Simulation summary

VCu2Ni in I-4m2 by TM (remark: doubtful: it includes the strain energy of another functional's geometry) → ΔH_mix relative to VNi₃ (I4/mmm) and VCu₃ (I4/mmm) 23.59 meV/atom
orthorhombic V₂CuNi₅ in Cmmm by SevenNet-l3i5 (machine-learned potential) (remark: doubtful: the cell and its end members may not have kept one structure) → ΔH_mix relative to VNi₃ (I4/mmm) and VCu₃ (I4/mmm) 5.526 meV/atom